Compound, Space group, Functional, Density ρ [g/cm³], Decomposition energy (negative if stable) [meV atom⁻¹], Cohesive energy per atom [eV per atom]
CaMg2Se3, No. 164, r²SCAN+rVV10, 4.09, 20, 4.07